DFT results

When Pb_Si at a triple Shockley stacking fault (3SSF) of type (5,3) on (0001) in silicon carbide (space group P6_3mc) (4H host, Zhdanov sequence running toward the Si-terminated surface, 0 charge state, energy zero at its bulk hexagonal site) is calculated with PBEsol on rescaled r2SCAN geometries (VASP) (remark: not checked against measurements), the E_site (cubic stacking, 0.9 Å from the fault midplane toward the anion face) is 0.044 eV and the E_seg (hexagonal stacking, 1.6 Å from the fault midplane toward the cation face) is -0.008 eV.
We ran HSE06 on r2SCAN geometries (VASP) on Al_Si at the ISF on the (111) plane in silicon (space group Fd-3m) (charge 0, carrier retained (heavily doped case), bulk site taken as zero) (remark: not checked against measurements; the cell has little or no gap) and found that its E_seg (hexagonal stacking, 0.4 Å from the fault midplane) is -0.144 eV and its E_seg (hexagonal stacking, 2.8 Å from the fault midplane) is -0.102 eV.
When Pd interstitial at the (111) CTB in germanium (space group Fd-3m) (charge q = 0, vs. its ground-state bulk site) is calculated with HSE06 on r2SCAN geometries (VASP) (remark: not checked against measurements; the reference site may not be converged), the E_seg (1.4 Å from the fault midplane, coordinated by 6 Ge) is -0.088 eV.
When As_Ga at the ESF on the (111) plane in gallium arsenide (space group F-43m) (0 charge state, referenced to the corresponding site in the bulk) is calculated with r2SCAN (VASP) (remark: not checked against measurements), the E_site (cubic stacking, 1.2 Å from the fault midplane toward the anion face) is -0.114 eV, the E_seg (hexagonal stacking, 2.0 Å from the fault midplane toward the cation face) is -0.062 eV, the relative energy of the site in a hexagonally stacked layer 4.5 Å from the fault centre towards the anion-terminated face is -0.064 eV, the segregation energy in a cubic-stacked layer 5.3 Å from the fault centre towards the cation face is -0.115 eV and the segregation energy in a cubic-stacked layer 8.6 Å from the fault centre towards the cation face is -0.009 eV.
When H interstitial at the (111) CTB in gallium phosphide (space group F-43m) (rotation-related twin domains, q = +1, E − E_bulk, with E_bulk at its most stable bulk site on the polar boundary's lower-energy side) is calculated with r2SCAN (VASP) (remark: not checked against measurements; uncertain by about 0.005 eV from the potential step across the fault), the site energy E_site for a position adjacent to 1 P and offset 0.1 Å from the middle of the fault toward the cation-polar face is -0.044 eV, the site energy E_site for a position adjacent to 1 P and offset 1.5 Å from the middle of the fault toward the cation-polar face is 0.001 eV, the relative energy of the site coordinated by 1 P, 1.6 Å from the fault centre towards the anion-terminated face is -0.005 eV, the relative energy of the site coordinated by 1 P, 2.6 Å from the fault centre towards the anion-terminated face is 0.441 eV, the relative energy of the site coordinated by 1 P, 3.0 Å from the fault centre towards the anion-terminated face is 0.012 eV and the site energy E_site for a position adjacent to 1 P and offset 3.3 Å from the middle of the fault toward the cation-polar face is -0.014 eV.